Computed values

| formula | symmetry | system | functional | remark | result |
|---|---|---|---|---|---|
| hexagonal BN | - | Zn_i diffusion, q=0 | r2SCAN | this method missed its lab check | activation energy for migration in the (0 0 1) plane 0.04 eV |
| Ba3Y2O6 | I4/mmm, No. 139 | substitutional magnesium on the yttrium site, in the growth limit that most favours this defect | r2SCAN with HSE06 band edges | - | defect formation enthalpy with the Fermi energy at midgap -0.14 eV |
| BaLa2ZnO5 | I4/mcm, No. 140 | lanthanum vacancy defect | r2SCAN with HSE06 band edges | further charges may be stable | number of unpaired electrons in the +1 charge state 0.00; number of unpaired electrons in the 0 charge state 1; number of unpaired electrons in the -2 charge state 1; number of unpaired electrons in the -3 charge state 0.00 |
| CaMg3SiN4 | I41/a, No. 88 | substitutional aluminum on the silicon site, in the growth limit that most favours this defect | r2SCAN with HSE06 band edges | further charges may be stable | defect formation enthalpy with the Fermi energy at midgap 0.42 eV |